Relaxed structures from a DFT study of the aqueous cleavage of the Si-N bond of Si(OSiH3)3-NHSiH3 (a cluster model of silicon oxynitride) by H2PO4⁻; 3 further explicit waters

They can include metastable forms and fragments. Learned potentials proposed many of the starting structures.

The reactants' complex (21 H, 1 N, 10 O, 1 P and 5 Si atoms, charge -1, singlet), relaxed in B3LYP-D4 in a continuum of water:
38
pbc="F F F"
Si 3.541 2.567 0.587
O 2.549 1.254 0.469
Si 1.061 0.675 0.196
O 0.099 1.82 -0.429
Si -1.065 2.956 -0.159
O 0.381 0.237 1.629
Si 0.904 -0.006 3.191
N 1.207 -0.674 -0.829
Si 2.495 -0.979 -1.958
O -1.527 -1.495 -1.028
P -2.348 -1.772 0.208
O -2.282 -0.491 1.186
O -1.671 -2.96 1.033
O -3.802 -2.088 0.041
O -4.959 -0.782 -2.126
O -2.397 0.152 -2.969
O 0.973 -3.083 0.808
H 2.768 3.801 0.314
H 4.633 2.42 -0.403
H 4.102 2.612 1.956
H -2.174 2.721 -1.114
H -0.485 4.299 -0.388
H -1.564 2.851 1.232
H 1.909 -1.094 3.213
H -0.286 -0.383 3.982
H 1.503 1.245 3.709
H 1.205 -2.249 0.341
H 2.717 0.152 -2.898
H 3.763 -1.216 -1.227
H 2.131 -2.187 -2.734
H -1.366 -0.203 1.393
H -0.669 -2.996 0.975
H -4.152 -0.387 -2.519
H -4.607 -1.264 -1.341
H -2.282 1.063 -2.662
H -2.036 -0.413 -2.235
H 1.454 -3.05 1.649
H 0.278 -1.052 -1.088

The products' complex (21 H, 1 N, 10 O, 1 P and 5 Si atoms, charge -1, singlet), relaxed in B3LYP-D4 in a continuum of water:
38
pbc="F F F"
Si -2.462 -2.241 2.087
O -2.233 -1.222 0.809
Si -1.329 -0.015 0.231
O -1.248 1.186 1.312
Si -0.328 2.192 2.236
O -2.038 0.557 -1.119
Si -3.086 1.763 -1.558
N 1.96 0.508 -2.434
Si 1.687 2.012 -1.442
O 2.275 -1.617 -0.812
P 0.847 -1.995 -0.407
O 0.038 -2.595 -1.544
O 0.175 -0.51 -0.119
O 0.762 -2.762 0.896
O 3.672 -0.585 1.326
O 1.661 -1.551 3.092
O -0.45 -0.674 -3.365
H -2.288 -3.638 1.635
H -3.849 -2.05 2.574
H -1.509 -1.923 3.174
H 0.202 3.291 1.395
H 0.797 1.436 2.834
H -1.193 2.746 3.301
H -2.582 3.068 -1.071
H -4.425 1.496 -0.982
H -3.152 1.758 -3.036
H 1.092 0.194 -2.935
H 2.269 1.769 -0.112
H 0.236 2.246 -1.397
H 2.385 3.102 -2.153
H 3.219 -0.934 0.52
H 2.703 0.614 -3.134
H 3.055 -0.837 2.045
H 1.276 -2 2.286
H 2.208 -0.331 -1.813
H 1.033 -0.846 3.308
H -0.278 -1.455 -2.768
H -1.102 -0.158 -2.861

An intermediate (21 H, 1 N, 10 O, 1 P and 5 Si atoms, charge -1, singlet), relaxed in B3LYP-D4 in a continuum of water:
38
pbc="F F F"
Si 0.2 0.512 3.566
O 0.748 -0.043 2.112
Si 0.041 -0.073 0.609
O -0.789 -1.43 0.081
Si -2.349 -1.89 0.409
O -1.397 0.704 1.167
Si -2.206 2.069 0.789
N 1.688 -1.024 0.025
Si 1.804 -2.75 0.49
O 0.099 2.368 -2.636
P 1.176 1.542 -1.802
O 0.366 1.145 -0.486
O 1.559 0.279 -2.537
O 2.289 2.474 -1.424
O 3.652 1.211 0.643
O -1.967 0.79 -3.184
O -0.465 -1.488 -2.863
H -1 -0.231 4.019
H 1.298 0.279 4.537
H -0.098 1.964 3.529
H -3.335 -0.996 -0.242
H -2.49 -3.249 -0.166
H -2.597 -1.951 1.867
H -3.359 2.183 1.717
H -1.361 3.282 0.938
H -2.734 2.037 -0.6
H 1.756 -0.925 -1.002
H 1.12 -2.967 1.778
H 1.2 -3.554 -0.589
H 3.241 -3.086 0.626
H 2.483 -0.468 0.381
H 0.328 -0.892 -2.842
H 3.299 1.575 1.469
H 3.206 1.731 -0.068
H -0.706 1.815 -2.879
H -2.578 0.866 -2.434
H -1.536 -0.096 -3.075
H -0.588 -1.713 -1.923

An intermediate (21 H, 1 N, 10 O, 1 P and 5 Si atoms, charge -1, singlet), relaxed in B3LYP-D4 in a continuum of water:
38
pbc="F F F"
Si -2.593 1.416 -1.554
O -1.444 1.58 -0.392
Si -0.172 0.655 0.158
O -0.556 -0.395 1.422
Si 0.076 -0.425 2.95
O 0.363 1.893 1.276
Si -0.304 3.285 1.8
N 1.399 0.664 -0.588
Si 2.613 1.859 -0.263
O -0.692 -0.663 -1.051
P -0.739 -2.174 -1.301
O -0.279 -2.565 -2.668
O 0.06 -2.925 -0.158
O -2.224 -2.671 -1.082
O -3.047 -1.575 1.166
O 2.472 -2.445 -2.813
O 2.522 -2.031 -0.082
H -2.004 1.239 -2.904
H -3.523 0.297 -1.27
H -3.374 2.679 -1.549
H -0.323 -1.73 3.531
H -0.471 0.653 3.808
H 1.555 -0.342 2.921
H 0.576 3.845 2.858
H -0.425 4.3 0.721
H -1.654 3.075 2.388
H -2.637 -2.295 -0.24
H 3.698 1.611 -1.254
H 3.213 1.727 1.086
H 2.176 3.267 -0.448
H 1.475 0.186 -1.485
H 1.025 -2.631 -0.064
H -3.707 -0.883 1.003
H -2.204 -1.092 1.331
H 2.718 -1.659 -3.323
H 1.484 -2.475 -2.848
H 2.667 -2.17 -1.051
H 2.279 -1.082 -0.027
